A sheet of GeSb2STe3 was studied in HSE (remark: doubtful), where its electron affinity equals 4.0 eV. A 2D sheet of Bi$_{2}$SeTe$_{2}$ (+2% uniaxial strain in its plane, at right angles to a shortest lattice vector) was studied in GGA-PBEsol (remark: doubtful), where its electron affinity equals 5.1 eV. A 2D sheet of BiSbSeTe$_{2}$ was studied in GGA-PBE (remark: doubtful), where its electron affinity equals 4.8 eV. A sheet of W2Se3S was studied in HSE06@PBE (remark: doubtful), where its electron affinity equals 3.5 eV. A sheet of GeBiSbS4 was studied in HSE06@PBE (remark: doubtful), where its electron affinity equals 4.8 eV. A 2D sheet of Ga$_{6}$Te$_{3}$Se$_{2}$S was studied in HSE06@PBE (remark: doubtful), where its electron affinity equals 3.8 eV. A 2D sheet of TiS$_{2}$ (on the lattice of SnS2) was studied in GGA-PBEsol, where its electron affinity equals 5.8 eV. Within revPBE, a 2D sheet of HfSe$_{2}$ is found to have an electron affinity of 4.9 eV.